DFT results

When Cu4VO4 [I-4] is calculated with PET-OMat-S (machine-learned potential) (remark: without LO-TO splitting), the ω_max(Γ) is 696 1/cm.
We ran PBEsol on GaInO3 [R3c] (+2% biaxial strain in (10-10), no Poisson relaxation) and found that its energy relative to the unstrained structure is 9.370 meV/atom and its average in-plane normal stress (+ tensile, − compressive) is 6.932 GPa.
We ran LAK on A15 PtNb3 and found that its density of states within about 0.2 eV of the Fermi energy is 1.208 states/eV per atom.
We ran PBE on MoRu [P-6m2] (-3.6% biaxial strain in the (0001) plane) and found that its density of states within about 0.2 eV of the Fermi energy is 0.791 states/eV per atom, its average Fermi velocity is 5.864 10⁵ m/s, its energy relative to the unstrained structure is 77.01 meV/atom and its average in-plane normal stress (+ tensile, − compressive) is -25.08 GPa.